Task: estimate the LAK on r2SCAN geometries result for an In atom (bonded to 5 O; 3.90 Å from the defect) at an O vacancy with one H 2.9 Å away (charge -1; as H on metal; the missing O was bonded to 3 In and 1 Zn; the metals nearest to the vacant site are In at 1.9 Å, In at 2.1 Å, Zn at 2.2 Å, In at 2.2 Å and In at 3.6 Å) in amorphous In-Ga-Zn oxide (In:Ga:Zn = 4:1:1) (remark: such values missed their lab check, which had only other elements; a learned potential made the glass; it may ionize in a larger cell; metals trap two of the electrons, and in HSE06 such forms are almost never as stable as charge +1).
Answer: ¹¹⁵In quadrupole coupling C_Q (eQV_zz/h) -217 MHz

Q: What does LAK on r2SCAN geometries give for an In atom (bonded to 7 O; to 6 O without the defect; 3.82 Å from the defect) at an O vacancy holding two H (charge 0; as two H on metals; the missing O was bonded to 2 In and 2 Ga; nearest metals Ga at 1.8 Å, In at 2.3 Å, Ga at 2.5 Å, In at 2.6 Å and Ga at 3.5 Å) in amorphous indium-gallium oxide (3:1 In:Ga) (remark: such values missed their lab check, which had only other elements; a learned potential made the glass)?
A: The ¹¹⁵In quadrupole coupling C_Q (eQV_zz/h) is -219 MHz.

Task: estimate the HSE06 on r2SCAN geometries result for an In atom (bonded to 4 O; 3.92 Å from the defect) at interstitial H (charge +1; as a hydroxyl; nearest metals Zn at 2.5 Å, In at 2.6 Å, In at 2.7 Å, Zn at 2.9 Å and In at 3.1 Å) in amorphous 2:1:2 indium-gallium-zinc oxide (remark: such values missed their lab check, which had only other elements; a learned potential made the glass).
Answer: ¹¹⁵In quadrupole coupling C_Q (eQV_zz/h) -173 MHz

Task: estimate the LAK on r2SCAN geometries result for an In atom (bonded to 5 O; 3.51 Å from the defect) at interstitial H (charge +1; as a hydroxyl; nearest metals In at 2.7 Å, In at 2.8 Å, Zn at 2.8 Å, In at 2.9 Å and In at 3.1 Å) in amorphous In-Zn oxide (In:Zn = 2:1) (remark: such values missed their lab check, which had only other elements; a learned potential made the glass).
Answer: ¹¹⁵In quadrupole coupling C_Q (eQV_zz/h) -119 MHz

Q: What does LAK on r2SCAN geometries give for an In atom (bonded to 5 O; to 6 O without the defect; 2.75 Å from the defect) at an O vacancy holding two H (charge +2; as one H on metal and a hydroxyl; the missing O was bonded to 2 In and 2 Zn; nearest metals In at 2.1 Å, Zn at 2.1 Å, Zn at 2.4 Å, In at 2.8 Å and Zn at 3.0 Å) in amorphous indium-zinc oxide (1:2 In:Zn) (remark: such values missed their lab check, which had only other elements; a learned potential made the glass; the sign means little, as η is near 1)?
A: The ¹¹⁵In quadrupole coupling C_Q (eQV_zz/h) is -183 MHz.

Task: estimate the LAK on r2SCAN geometries result for an In atom (bonded to 6 O at 2.16 to 2.27 Å) in amorphous In-Zn oxide (In:Zn = 5:1) (defect-free, quenched sample 3) (remark: such values missed their lab check, which had only other elements; a learned potential made the glass).
Answer: ¹¹⁵In quadrupole coupling C_Q (eQV_zz/h) 116 MHz

Q: What does HSE06 on r2SCAN geometries give for an In atom (bonded to 6 O; 3.15 Å from the defect) at interstitial H (charge -1; as H on metal; nearest metals Zn at 1.6 Å, In at 2.6 Å, Zn at 2.7 Å, Ga at 3.1 Å and Zn at 3.1 Å) in amorphous In-Ga-Zn oxide (In:Ga:Zn = 5:1:6) (remark: such values missed their lab check, which had only other elements; a learned potential made the glass; usually not the lowest form at this charge; includes a lasting rearrangement of the glass)?
A: The ¹¹⁵In quadrupole coupling C_Q (eQV_zz/h) is -182 MHz.

Task: estimate the DFT (r2SCAN) result for an In atom (bonded to 5 O; 3.58 Å from the defect) at an O vacancy holding one H (charge +1; as H on metal; the missing O was bonded to 2 Ga and 1 Zn; nearest metals Ga at 1.8 Å, Zn at 1.9 Å, Ga at 2.8 Å, Ga at 3.2 Å and In at 3.5 Å) in amorphous 10:1:1 indium-gallium-zinc oxide (remark: such values missed their lab check, which had only other elements; a learned potential made the glass).
Answer: ¹¹⁵In quadrupole coupling C_Q (eQV_zz/h) -320 MHz and electric field gradient asymmetry parameter 0.15

Q: What does LAK on r2SCAN geometries give for an In atom (bonded to 6 O; to 7 O without the defect; 2.59 Å from the defect) at interstitial H (charge -1; as a hydroxyl; nearest metals In at 2.5 Å, In at 2.6 Å, In at 2.6 Å, Ga at 2.7 Å and Zn at 3.0 Å) in amorphous 5:1:3 indium-gallium-zinc oxide (remark: such values missed their lab check, which had only other elements; a learned potential made the glass; it may ionize in a larger cell; metals trap two of the electrons, and in HSE06 such forms are almost never as stable as charge +1)?
A: The ¹¹⁵In quadrupole coupling C_Q (eQV_zz/h) is 162 MHz.

Q: What does DFT (r2SCAN) give for an In atom (bonded to 6 O; 3.17 Å from the defect) at interstitial H (charge +1; as a hydroxyl; nearest metals Zn at 2.4 Å, Zn at 2.4 Å, In at 2.7 Å, In at 2.9 Å and Ga at 3.0 Å) in amorphous 3:1:1 indium-gallium-zinc oxide (remark: such values missed their lab check, which had only other elements; a learned potential made the glass; the sign means little, as η is near 1)?
A: The ¹¹⁵In quadrupole coupling C_Q (eQV_zz/h) is -103 MHz and the electric field gradient asymmetry parameter is 0.94.

Task: estimate the DFT (r2SCAN) result for an In atom (bonded to 5 O; 3.54 Å from the defect) at interstitial H (charge -1; as H on metal; nearest metals In at 1.9 Å, Zn at 2.0 Å, In at 2.2 Å, In at 3.0 Å and In at 3.4 Å) in amorphous indium-zinc oxide (1:1 In:Zn) (remark: such values missed their lab check, which had only other elements; a learned potential made the glass; usually not the lowest form at this charge; includes a lasting rearrangement of the glass).
Answer: ¹¹⁵In quadrupole coupling C_Q (eQV_zz/h) -302 MHz and electric field gradient asymmetry parameter 0.52

Q: What does LAK on r2SCAN geometries give for an In atom (bonded to 6 O; 3.71 Å from the defect) at interstitial H (charge -1; as H on metal; nearest metals In at 1.7 Å, Ga at 2.6 Å, In at 2.8 Å, In at 3.0 Å and In at 3.4 Å) in amorphous indium-gallium oxide (2:1 In:Ga) (remark: such values missed their lab check, which had only other elements; a learned potential made the glass; usually not the lowest form at this charge; includes a lasting rearrangement of the glass)?
A: The ¹¹⁵In quadrupole coupling C_Q (eQV_zz/h) is -162 MHz.